Within LDA, SrMgGa (space group Pnma) (remark: doubtful: it includes the strain energy of another functional's geometry) is found to have a formation energy of -0.33 eV per atom.
SnPd4Ag (space group F-43m, no. 216) was studied in r²SCAN, where its formation energy equals -0.06 eV per atom.
Ir3Nb (space group P63/mmc, no. 194) was studied in r²SCAN, where its formation energy equals -0.68 eV per atom.
Al2Hg3ZnBa2Ge2 (space group C2, no. 5) was studied in BLYP (remark: doubtful: it includes the strain energy of another functional's geometry), where its formation energy equals -0.56 eV per atom.